Simulation summary

At the r2SCAN level, a Ga atom (bonded to 5 O at 1.88 to 2.15 Å) in amorphous In-Ga-Zn oxide (In:Ga:Zn = 1:4:1) (defect-free, quenched sample 7) (remark: such values missed their lab check; a learned potential made the glass; the sign means little, as η is near 1) shows a ⁷¹Ga QCC (C_Q) of -18.9 MHz and an electric-field-gradient (EFG) asymmetry η of 0.99.
According to r2SCAN, a Ga atom (bonded to 5 O; 3.31 Å from the defect) at an O vacancy holding one H (charge +1; as H on metal; the missing O was bonded to 3 Ga; nearest metals Ga at 1.9 Å, Ga at 2.2 Å, Ga at 2.6 Å, Ga at 2.7 Å and Ga at 2.9 Å) in amorphous-phase Ga2O3 (remark: such values missed their lab check; a learned potential made the glass) has a ⁷¹Ga QCC (C_Q) of 10.4 MHz and an electric-field-gradient (EFG) asymmetry η of 0.70.
According to LAK on r2SCAN geometries, a Ga atom (bonded to 4 O; 3.24 Å from the defect) at interstitial H (charge -1; as H on metal; nearest metals Ga at 1.6 Å, Zn at 1.9 Å, Ga at 3.0 Å, Ga at 3.2 Å and Ga at 3.2 Å) in a-Ga-Zn-O (cation ratio Ga:Zn = 5:1) (remark: such values missed their lab check; a learned potential made the glass; usually not the lowest form at this charge) has a ⁷¹Ga QCC (C_Q) of 11.8 MHz.
According to r2SCAN, a Ga atom (bonded to 4 O at 1.80 to 1.95 Å) in amorphous Ga-Zn oxide (Ga:Zn = 2:1) (defect-free, quenched sample 7) (remark: such values missed their lab check; a learned potential made the glass) has a ⁷¹Ga QCC (C_Q) of 20.7 MHz and an electric-field-gradient (EFG) asymmetry η of 0.57.